{"compound": "nevskite (BiSe)", "space_group": "P3̄m1, trigonal", "system": "substitutional Nb on the Bi site (Nb_Bi) (site 1 of 3), site fraction 1/18", "method": "r2SCAN+rVV10", "calculated electronic gap between occupied and empty levels [eV]": 0.000}
{"compound": "Ba4Rh2Ag", "space_group": "I-42d", "system": "In substituting for Ag, 1 in 4", "method": "MACE-MPA-0 (machine-learned potential)", "substitution energy E_sub [eV]": 0.34}
{"compound": "Nb6WPd", "space_group": "I4/mmm", "system": "(100) surface, 6.9 Å film", "method": "r2SCAN", "γ_surf [J/m^2]": 2.45}
{"compound": "HfSeTe", "space_group": "P-3m1", "system": "sheet, 5 layers", "method": "rev-vdW-DF2", "remark": "doubtful", "work function φ [eV]": 4.93}
{"compound": "Nb₂Fe₃Co", "space_group": "R3̄m, rhombohedral", "system": "substitutional Ga on the Co site (Ga_Co), site fraction 1/4", "method": "PBEsol+DMFT", "largest persistent d-electron local moment in the paramagnet [μ_B]": 0.952, "largest equal-time local magnetic moment of any d shell [μ_B]": 2.038}
{"compound": "Ga₃Al₅As₇Sb", "space_group": "Cm, monoclinic", "system": "neutral Al-on-As antisite defect (Al_As) (site 6 of 7), supercell size: 32 atoms", "method": "r2SCAN", "average displacement of first-nearest-neighbor atoms away from the defect site [angstrom]": 0.095, "largest displacement of a host atom [angstrom]": 0.123}
{"compound": "tetragonal Pt₃Al", "space_group": "P4/mbm, tetragonal", "system": "substitutional Mn on the Al site (Mn_Al), site fraction 1/8", "method": "r2SCAN", "a-axis lattice constant [angstrom]": 5.475, "lattice parameter c [angstrom]": 7.895, "average distance from the dopant site to its 10 nearest neighbors [angstrom]": 2.713, "relative change in volume per atom [%]": 0.285}
{"compound": "(100) ordered CdS₀.₅Te₀.₅ surface", "space_group": "Pmn2₁, orthorhombic", "system": "8.7 Å thin film", "method": "PBEsol", "γ_surf [J/m^2]": 0.29}
{"compound": "CdHg₃SeTe₃", "space_group": "Amm2, orthorhombic", "system": "neutral interstitial Se (Seᵢ), pure-element reservoirs, 32-atom supercell", "method": "PET-OMAD-S (machine-learned potential)", "formation energy [eV]": 0.91}
{"compound": "(0001) Fe₆Co surface", "space_group": "R3̄m, rhombohedral", "system": "11.3 Å thin film", "method": "r2SCAN", "electronic DOS in a window of about ±0.2 eV centered on the Fermi energy [states/eV per atom]": 0.573, "spin polarization ratio near the Fermi energy [%]": -60.62, "largest local spin magnetic moment μ_spin [μ_B]": 3.057}
{"compound": "(110) Ba₂Ti₃Se₈ surface", "space_group": "C2/m, monoclinic", "system": "19.8 Å thin film", "method": "TASK", "EA [eV]": 3.40}
{"compound": "Ag₆ZnGa", "space_group": "P4/mmm, tetragonal", "system": "neutral interstitial Zn (Znᵢ), supercell size: 32 atoms", "method": "r2SCAN+D4", "electronic DOS in a window of about ±0.4 eV centered on the Fermi energy [states/eV per atom]": 0.267}
{"compound": "hP12-WB₂", "space_group": "P6₃/mmc, hexagonal", "system": "substitutional Ga on the B site (Ga_B) (site 2 of 3), site fraction 1/32", "method": "r2SCAN+D3(BJ)-ATM", "electronic DOS in a window of about ±0.4 eV centered on the Fermi energy [states/eV per atom]": 0.265}
{"compound": "ordered PtS₁.₅Se₀.₅", "space_group": "P3m1, trigonal", "system": "neutral interstitial Cu atom (Cuᵢ), supercell size: 36 atoms", "method": "r2SCAN+D3(BJ)", "largest displacement of a host atom [angstrom]": 0.197}
{"compound": "CrAu8Ag2", "space_group": "P-1", "system": "(001) surface, 7.6 Å film", "method": "r2SCAN", "remark": "not the ground state", "electronic DOS in a window of about ±0.2 eV centered on the Fermi energy [states/eV per atom]": 0.326, "spin polarization ratio near the Fermi energy [%]": 5.17, "largest local spin magnetic moment μ_spin [μ_B]": 3.974}
{"compound": "CoPtF₆", "space_group": "P3̄1c, trigonal", "method": "r2SCAN+rVV10", "ΔE_f [eV per atom]": -1.85}
{"compound": "In₂AlAs₃", "space_group": "C222₁, orthorhombic", "method": "WC", "remark": "doubtful: it includes the strain energy of another functional's geometry", "ΔE_f [eV per atom]": -0.30}
{"compound": "ZrTi₂SnS₈", "space_group": "P3m1, trigonal", "system": "neutral Sn-on-S antisite defect (Sn_S) (site 1 of 8), supercell size: 36 atoms", "method": "r2SCAN", "calculated widest gap in the density of states around E_F [eV]": 0.538, "calculated electronic gap between occupied and empty levels [eV]": 0.000}
{"compound": "ordered CoGe₀.₅Si₀.₅", "space_group": "R3, rhombohedral", "system": "substitutional Sb on the Ge site (Sb_Ge) (site 2 of 2), site fraction 1/8", "method": "HSE06", "remark": "doubtful: it includes the strain energy of another functional's geometry", "substitution energy E_sub [eV]": 1.33}
{"compound": "PtRh₂S₄", "space_group": "I4₁/amd, tetragonal", "method": "r2SCAN+SOC", "electronic DOS in a window of about ±0.4 eV centered on the Fermi energy [states/eV per atom]": 0.509}
{"compound": "Mg2SnZnO4", "space_group": "Pm", "system": "Bi substituting for Sn, 1 in 4", "method": "r2SCAN", "calculated widest gap in the density of states around E_F [eV]": 1.231, "calculated electronic gap between occupied and empty levels [eV]": 0.000}
{"compound": "Fe₂Pd₂NiPt₅", "space_group": "P1, triclinic", "method": "r2SCAN", "mean Pt–neighbor distance (12 nearest neighbors) [angstrom]": 2.735}
{"compound": "Ti₂ZnN", "space_group": "P6₃/mmc, hexagonal", "system": "substitutional W on the Ti site (W_Ti), site fraction 1/16", "method": "r2SCAN+rVV10", "electronic DOS in a window of about ±0.4 eV centered on the Fermi energy [states/eV per atom]": 0.486}
{"compound": "(001) LaScO₃ surface", "space_group": "P2₁/m, monoclinic", "system": "12.8 Å thin film", "method": "r2SCAN", "EA [eV]": 1.51}
{"compound": "HfTa₅Mo₆", "space_group": "Immm, orthorhombic", "method": "PBEsol", "lowest Γ-point phonon frequency excluding acoustic modes (imaginary reported as negative) [1/cm]": 112.1}
{"compound": "(001) CuBiO₃ surface", "space_group": "P2₁/c, monoclinic", "system": "12.6 Å thin film", "method": "PBEsol+U", "remark": "doubtful: it includes the strain energy of another functional's geometry", "γ_surf [J/m^2]": 0.50}
{"compound": "(001) Nb₂W surface", "space_group": "I4/mmm, tetragonal", "system": "14.6 Å thin film", "method": "r2SCAN", "work function φ [eV]": 3.88}
{"compound": "SrTiNiAs₂", "space_group": "I4̄m2, tetragonal", "method": "r2SCAN+rVV10", "calculated electronic band gap [eV]": 0.00}
{"compound": "V₂W", "space_group": "C2/m, monoclinic", "method": "PBEsol", "mean atomic volume [Å^3/atom]": 13.9}
{"compound": "(112̄0) BaSrSeTe surface", "space_group": "R3m, rhombohedral", "system": "11.6 Å thin film", "method": "HSE06", "calculated minimum vertical band gap [eV]": 2.283}
{"compound": "Hf₃PtS₈", "space_group": "P2/m, monoclinic", "system": "sheet, 1 ML", "method": "HSE06+D3(BJ)", "ionization potential (IP) [eV]": 6.80}
{"compound": "ordered AlAs₀.₂₅P₀.₇₅", "space_group": "Pm3̄m, cubic", "method": "PBEsol", "ΔE_f [eV per atom]": -0.32}